Simulation summary

Within PBEsol, GaAl3N4 in P-4m2 (+3% uniaxial strain along [001]) is found to have a bulk modulus of 191 GPa.